At the r2SCAN+U level, BaMn2O(PO4)2 (C2) shows a quadrupole coupling size (Mn) of 24.4 MHz, a highest NQR line (Mn) of 7.26 MHz, a field gradient Vzz (P) of -2.26 ×10²¹ V/m² and a field gradient's asymmetry (P) of 0.73.
According to HSE06, AcPaNi2Si2 (P-3m1) has a theoretical band gap of 0.00 eV.
At the r²SCAN level, Ta4Nb4Pd (I4/mmm, no. 139) shows a shear modulus of 64.6 GPa, a Young's modulus of 175 GPa, a Poisson ratio of 0.35, a density of 12.6 g/cm³, a hydrostatic bulk modulus of 196 GPa and a universal anisotropy index of 0.03.
According to HSE06, YBiTe (I4/mmm, no. 139) has a theoretical band gap with spin-orbit coupling of 0.00 eV.